{"compound": "Pb2Sn4TeSSe4", "space_group": "Cmmm", "method": "WC", "remark": "doubtful: it includes the strain energy of another functional's geometry", "enthalpy of mixing ΔH_mix from the I4/mmm end members PbSn2SSe2 and PbSn2TeSe2 [meV/atom]": 11.93}